At the PET-OMat-S+D3(BJ) (machine-learned potential) level, Ba2GeBi2 in C2/m, No. 12 shows a V/N of 36.5 Å³/atom.